Computed values

| Formula | Space group | System | Functional | Remark | Result |
|---|---|---|---|---|---|
| AlGa₃N₃Sb | No. 156 | - | DFT (LDA) | - | volume 15 Å³/atom |
| Ag₃AsSe₃ | No. 161 | pressure: 1.5 GPa | DFT-PBEsol | doubtful: the gap is so narrow that the bands may be inverted | hole mass (harmonic mean over directions) 0.291 m_e |
| Zr₂Hf₃C₄N | No. 8 | (100) plane strained biaxially by -1% | DFT-PBEsol | - | lattice constant a 10.84 Å; lattice constant b 3.229 Å; lattice constant c 7.907 Å; density 10.72 g/cm³; mean distance to the nearest neighbour 2.275 Å; shortest distance from Zr to its first shell of neighbours 2.283 Å |
| WC-type NbN | - | - | DFT-PBE | - | density of states at the Fermi level 0.110 states/eV per atom; energy relative to the P63/mmc structure -22.68 meV/atom |
| Pb2AlNbO6 | P4/mmm | - | PET-OMat-S (machine-learned potential) | - | elastic constant C44 98.80 GPa; Poisson's ratio (Hill average) 0.263; longitudinal speed of sound in a polycrystal 5.973 km/s; transverse speed of sound in a polycrystal 3.389 km/s; elastic Debye temperature 481.2 K |
| MgLa2O4 | I4/mmm | - | hybrid DFT (HSE06) | - | calculated smallest direct gap 3.997 eV |
| BiSb3S6 | - | sheet, +1% uniaxial strain in its plane, at right angles to a shortest lattice vector | PBE0@PBE | doubtful | electron affinity 3.3 eV |
| SnAg₂Zn | No. 225 | - | DFT-PBEsol | - | volume 18 Å³/atom |